First-principles data

| formula | space group | case | method | remark | result |
|---|---|---|---|---|---|
| ordered MgTe0.75Se0.25 | P-43m, #215 | - | PET-OMat-S+D3(BJ) (machine-learned potential) | without LO-TO splitting | ω_max(Γ) 294 cm-1 |
| CdMnSeTe | R3m | - | PBEsol | not the ground state | magnetic moment per atom 1.25 μ_B/atom |
| CdBaF4 | R-3m, #166 | - | revPBE+D3(BJ) | - | Hill-averaged shear modulus GH 11.27 GPa; Young's modulus E in the Hill approximation 31.98 GPa; stiffness matrix element C11 72.87 GPa; stiffness matrix element C12 65.50 GPa; stiffness matrix element C13 53.38 GPa |
| MnCdSe2 | R-3m, #166 | +1.2% biaxial strain in the (0001) plane | MACE-MPA-0 (machine-learned potential) | - | V/N 22.5 Å³/atom |
| TaCo2Ag | Fm-3m | on the lattice of TaRu2Ag | PBE | - | magnetic moment per atom 0.00 μ_B/atom |
| ordered W0.5Mo0.5Se2 | Pmmn, #59 | -1% uniaxial strain along [010] | MACE-MPA-0+D3(BJ) (machine-learned potential) | - | E_strain 0.498 meV/atom; uniaxial stress (tension positive) -0.781 GPa |
| SrAl2ZrO6 | R32 | - | PBEsol | - | computed Eg 3.54 eV |
| blue gold (In2Au) | - | - | LDA | - | near-Fermi-level density of states (DOS, window half-width ≈ 0.2 eV) 0.335 states/eV per atom; average Fermi velocity 11.79 10⁵ m/s |
| ordered WSe1.5Te0.5 | P-6m2, #187 | P3m1 order with 15% unlike pairs | PET-OMat-S+D3(BJ) (machine-learned potential) | - | ΔEf -0.42 eV per atom |
| Zr4GeO10 | R-3m, #166 | - | rigid-ion Morse (force field) | without LO-TO splitting | ω_max(Γ) 778 cm-1 |
| Ti2LaCsO6 | P4/mmm, #123 | - | PBE | - | ΔEf -2.93 eV per atom |
| ordered Hf0.25Zr0.25Ti0.5N | Cmmm, #65 | +4.5% biaxial strain in the (001) plane | PW91 | - | near-Fermi-level density of states (DOS, window half-width ≈ 0.2 eV) 0.485 states/eV per atom; E_strain 65.85 meV/atom; mean biaxial stress (tension positive) 20.24 GPa |